Simulation summary

We ran PBEsol+SOC on MnS [P4$_{2}$/mnm] (remark: not the ground state) and found that its net magnetic moment is 2.43 μB per atom.

We ran HSE06 hybrid DFT on NpH$_{3}$ [P$\bar{3}$m1] (+3.6% biaxial strain in the (0001) plane, other dimensions held) and found that its net magnetic moment is 0.00 μB per atom.